| formula | symmetry | system | functional | remark | result |
|---|---|---|---|---|---|
| baddeleyite-type HfO2 | - | Y–W complex (Y_Hf–W_Hf), charge 0, spin 1/2, about C1 symmetry, nucleus: O with 1 W at 1.96 Å, 1 Hf at 2.04 Å and 1 Y at 2.19 Å, 1.96 Å from the atom with the most spin | PBEsol on HSE06 geometries | - | isotropic ¹⁷O hyperfine coupling a 2.08 MHz; axial ¹⁷O hyperfine coupling b (A∥ = a + 2b) -3.82 MHz; quadrupole coupling eQVzz/h of ¹⁷O -2.71 MHz; net spin on the atom (in its Voronoi cell) 0.030 electrons |
| alpha-Al2O3 | - | Zn–C complex (Zn_Al–C_Al), charge -1, spin 1/2, about C1 symmetry, nucleus: O with 1 C at 1.39 Å and 3 Al at 1.95 to 2.22 Å, 1.39 Å from the atom with the most spin | HSE06 hybrid DFT | - | isotropic ¹⁷O hyperfine coupling a -15.7 MHz; axial ¹⁷O hyperfine coupling b (A∥ = a + 2b) -14.3 MHz; quadrupole coupling eQVzz/h of ¹⁷O -9.24 MHz; field-gradient asymmetry η 0.22; net spin on the atom (in its Voronoi cell) 0.071 electrons; net s spin on the atom (in its PAW sphere) 0.002 electrons |
| β-Ga2O3 | - | Sn–C complex (Sn_Ga–C_O), charge 0, spin 1/2, on the Ga site with 6 O at a mean 2.00 Å and the O site with 3 Ga at a mean 1.87 Å, about Cs symmetry, nucleus: O with 3 Ga at 1.84 to 1.96 Å, 2.75 Å from the atom with the most spin | PBEsol on HSE06 geometries | this charge is never the stable one | isotropic ¹⁷O hyperfine coupling a -30.9 MHz; axial ¹⁷O hyperfine coupling b (A∥ = a + 2b) -9.15 MHz; quadrupole coupling eQVzz/h of ¹⁷O 6.08 MHz; net spin on the atom (in its Voronoi cell) 0.063 electrons |
| zircon-type HfSiO4 | - | Ni on the Hf site, charge -1, spin 3/2, about Cs symmetry, nucleus: O with 1 Si at 1.63 Å, 1 Ni at 2.10 Å and 1 Hf at 2.21 Å, 2.1 Å from the atom with the most spin, mean of 2 alike | r2SCAN on HSE06 geometries | in a test radical the isotropic part was over 25% off the all-electron value | isotropic ¹⁷O hyperfine coupling a -29.9 MHz; axial ¹⁷O hyperfine coupling b (A∥ = a + 2b) -5.94 MHz |
| HfZrO4 | Pc | vacancy–Ga complex (Vac_O–Ga_Hf), polar orthorhombic phase, Hf and Zr in alternate (001) planes, charge +2, spin 1/2, on the O site with 2 Hf and 1 Zr at a mean 2.11 Å, about C1 symmetry, nucleus: O with 1 Ga at 2.01 Å, 1 Zr at 2.32 Å and 1 Hf at 2.41 Å, with the most spin | HSE06 hybrid DFT | - | isotropic ¹⁷O hyperfine coupling a -53.4 MHz; axial ¹⁷O hyperfine coupling b (A∥ = a + 2b) -129 MHz; quadrupole coupling eQVzz/h of ¹⁷O -13.6 MHz; field-gradient asymmetry η 0.30; net spin on the atom (in its Voronoi cell) 0.864 electrons; net s spin on the atom (in its PAW sphere) 0.013 electrons |
| monoclinic ZrO2 | P21/c | Ge on Zr's site next to interstitial O, charge +1, spin 1/2, about C1 symmetry, nucleus: O with 1 Ge at 1.86 Å and 2 Zr at 2.08 to 2.19 Å, 3.33 Å from the atom with the most spin | PBEsol on HSE06 geometries | - | isotropic ¹⁷O hyperfine coupling a -8.71 MHz; axial ¹⁷O hyperfine coupling b (A∥ = a + 2b) -10.9 MHz; quadrupole coupling eQVzz/h of ¹⁷O -3.58 MHz; net spin on the atom (in its Voronoi cell) 0.068 electrons |
| rutile GeO2 | P42/mnm | N on O's site next to Si on Ge's site, charge 0, spin 1/2, about C2v symmetry, nucleus: O with 3 Ge at 1.89 to 1.90 Å, 2.51 Å from the atom with the most spin | PBEsol on HSE06 geometries | - | isotropic ¹⁷O hyperfine coupling a 4.92 MHz; axial ¹⁷O hyperfine coupling b (A∥ = a + 2b) -1.93 MHz; quadrupole coupling eQVzz/h of ¹⁷O 7.33 MHz; net spin on the atom (in its Voronoi cell) 0.006 electrons |